Q: What does LDA give for neutral Ag_Cl (site 2 of 2) in Ag2PbSnCl6 (R3) (30-atom supercell, elemental reference states) (remark: doubtful: it includes the strain energy of another functional's geometry)?
A: The E_form is 3.2 eV.

Q: What does HSE give for neutral Zn_Si in Y3PdZn3Si2 (P31m) (27-atom supercell, elemental reference states) (remark: doubtful: it includes the strain energy of another functional's geometry)?
A: The E_form is 1.2 eV.